Compound & Space group & Method & Formation energy from the elements [eV per atom] \\
\hline
Sr$_{2}$CaO$_{3}$ & C2/c & r²SCAN & -3.03 \\